| Compound | System | Theory | Remark | Result |
|---|---|---|---|---|
| Ge(100)-(2×1):H with one H per dimer atom | reaction MoO2Cl2 → MoO2Cl* + Cl*, 1.28 nm² periodic slab model | r²SCAN+rVV10 | - | Mo–Ge separation at the saddle point for the bond that forms 2.83 angstrom; Cl–Ge separation at the saddle point for the bond that forms 2.48 angstrom; Mo–Cl separation at the saddle point for the bond that breaks 2.56 angstrom; lower bound on the magnitude of the imaginary vibrational frequency at the transition state 137 cm⁻¹ |
| Si$_{0.5}$Ge$_{0.5}$(100) surface with each dimer's Si bearing OH and its Ge bearing H, on alternate sides of the dimer row | reaction MoCl5 → MoCl4* + Cl* (opening one of the surface's Si-Ge bonds), 1.22 nm² periodic slab model | r²SCAN+rVV10 | one random arrangement of the alloy | Mo–Ge separation at the saddle point for the bond that forms 3.03 angstrom; Cl–Si separation at the saddle point for the bond that forms 2.36 angstrom; Mo–Cl separation at the saddle point for the bond that breaks 2.62 angstrom; Ge–Si separation at the saddle point for the bond that breaks 3.10 angstrom; lower bound on the magnitude of the imaginary vibrational frequency at the transition state 81 cm⁻¹ |